Simulation summary

formula  case  method  remark  calculated mean energy of the third-lowest majority-spin impurity band in the gap (above the valence band edge) [eV]  calculated bottom of the third-lowest majority-spin impurity band in the gap (above the valence band edge) [eV]  calculated top of the third-lowest majority-spin impurity band in the gap (above the valence band edge) [eV]  filling of the third-lowest majority-spin impurity band in the gap [%]  share on Mn of the third-lowest majority-spin impurity band in the gap [%]  share on Mn's neighbors of the third-lowest majority-spin impurity band in the gap [%]
4H-SiC (P63mc) with Mn on 6.25% of the Si sites (3.0×10²¹ cm⁻³)  periodic array of neutral dopants, site beside 4 C (quasi-cubic), at the undoped r2SCAN lattice, site symmetry 3m, no spin-orbit coupling  HSE06 on r2SCAN geometries  not checked against measurements; another form is close in energy, and other methods may prefer it  2.41  2.36  2.54  0.0  38  42